Cs<sub>2</sub>Na<sub>2</sub>HfSe<sub>3</sub>S in P1 by PBEsol => E<sub>f</sub> -1.3 eV atom⁻¹
RbBiTe<sub>2</sub> in R-3m by rSCAN => E<sub>f</sub> -0.7 eV atom⁻¹
TiPt2Ni in I-4m2 by LDA => E<sub>f</sub> -0.7 eV atom⁻¹
InGa<sub>3</sub>As<sub>2</sub>Sb<sub>2</sub> in Pm by HSE06 => E<sub>f</sub> -0.3 eV atom⁻¹
V2Pt3Pd in Pmm2 by RPA@r2SCAN => E<sub>f</sub> -0.6 eV atom⁻¹
FeCo2In3Ga in C2/m by SevenNet-l3i5 (machine-learned potential) => E<sub>f</sub> 0.1 eV atom⁻¹
Al3N2Sb in P3m1 by HSE06 => E<sub>f</sub> -0.8 eV atom⁻¹
SrGa3Si in I4mm by HSE06 => E<sub>f</sub> -0.3 eV atom⁻¹
Ga<sub>2</sub>B<sub>2</sub>AsSb<sub>3</sub> in R3m by r2SCAN => E<sub>f</sub> 0.1 eV atom⁻¹
Hg<sub>4</sub>SeTe<sub>3</sub> in Pmm2 by HSE06 => E<sub>f</sub> -0.3 eV atom⁻¹
TiMoSi<sub>4</sub>C<sub>6</sub> in Pmm2 by MS1 => E<sub>f</sub> 0.0 eV atom⁻¹
RhPdZnAl in P4mm by rVV10 => E<sub>f</sub> -0.7 eV atom⁻¹
Pt<sub>6</sub>InAl in P4/mmm by r2SCAN => E<sub>f</sub> -0.6 eV atom⁻¹
Cs2ScInBr6 in R-3 by PBEsol => E<sub>f</sub> -1.7 eV atom⁻¹
BSCl in P21/m by vdW-DF3-opt1 => E<sub>f</sub> -0.8 eV atom⁻¹
Ni<sub>5</sub>PdSn<sub>2</sub> in I4/mmm by SOGGA11 => E<sub>f</sub> -0.3 eV atom⁻¹